Calculated properties

hydroxylated α-cristobalite SiO2(101) (single silanols, 4.9 OH/nm²), loss peak (mostly the O-H stretch of hydrogen-bonded OH bonded to Si) in the infrared difference spectrum (after less before, reacting groups only, field normal to the surface, 20 cm-1 line width) of the step O-MoOCl3* + H2O → O-MoOCl2(OH)* + HCl (earlier: MoOCl4 binds at O-H and loses Cl as HCl), 1.6 nm² cell by r2SCAN+rVV10 (remark: such values missed their lab check in r2SCAN+rVV10; the product may have lower forms) → ω_harm 3677 1/cm